melt-quenched amorphous Ge0.14Sb0.19Te0.2Se0.47 by r²SCAN (remark: a learned potential made the glass) => static dielectric constant 18.3
melt-quenched amorphous Ga0.43In0.31Zn0.26Ox by r²SCAN (remark: a learned potential made the glass) => static dielectric constant 13.2
melt-quenched amorphous Sn0.51Si0.29W0.2O2.2 by r²SCAN (remark: a learned potential made the glass) => static dielectric constant 9.86
melt-quenched amorphous Ti0.85W0.08Zr0.07O2.08 by r²SCAN (remark: a learned potential made the glass) => static dielectric constant 29.4
melt-quenched amorphous Si0.7K0.3O1.55 by r²SCAN (remark: a learned potential made the glass) => static dielectric constant 5.58
melt-quenched amorphous Zn0.72Ga0.21Si0.07O1.18 by r²SCAN (remark: a learned potential made the glass) => static dielectric constant 11.0
melt-quenched amorphous Zn0.43Ge0.3W0.2In0.07O1.74 by r²SCAN (remark: a learned potential made the glass) => static dielectric constant 11.5
melt-quenched amorphous silicon strontium calcium oxynitride (Sr/(Si+Sr+Ca) = 0.25, Ca/(Si+Sr+Ca) = 0.21, N/(N+O) = 0.11) by r²SCAN (remark: a learned potential made the glass) => static dielectric constant 9.42